Computed values

formula  functional  remark  ΔEST (singlet minus triplet) [kJ/mol]
gaseous Ni(CH3S)Cp  r2SCAN-D4//ωB97X-D3(BJ)  the singlet is spin-contaminated, so the true gap may be twice this  29.0
gaseous Mo(CH3O)CpCl2  r2SCAN-D4//ωB97X-D3(BJ)  -  21.0